Calculated properties

At the MACE-MPA-0 (machine-learned potential) level, Ti substituting for Ga (site 3 of 6) in Ga3AsSb2 (Pm) (1 in 12) shows a substitutional energy of 1.18 eV. According to r2SCAN+D3(BJ), a substitutional fluorine impurity at the oxygen site (site 1 of 2) in HfThSi2O8 (I-4m2) (sublattice concentration 1/24) has a total spin moment ms of the cell of 1 Bohr magnetons and a maximum spin magnetic moment on a single atom of 0.233 Bohr magnetons.